1. AgNbO3 in Fd-3m: DFT (PBE) shear modulus (Hill average) 49.78 GPa, Young's modulus (Hill average) 131.1 GPa, elastic constant C11 171.2 GPa, elastic constant C12 92.74 GPa, elastic constant C44 58.38 GPa
2. Mn2Co3Ni3 in P-4m2: MEAM (force field) shear modulus (Hill average) 72.18 GPa, Young's modulus (Hill average) 191.3 GPa, elastic constant C11 251.4 GPa, elastic constant C12 149.6 GPa, elastic constant C13 147.6 GPa, elastic constant C33 250.3 GPa